Calculated properties

crystal, space group, system, functional, electron work function [eV]
SrLaPd₄In₂, "P6̄m2, No. 187", "(0001) face, terminated by half a plane of Sr, with Pd beneath", r2SCAN, 2.19
SrPdIn2, Cmcm, "(010) surface, ending in Sr over 2 In", r2SCAN, 2.62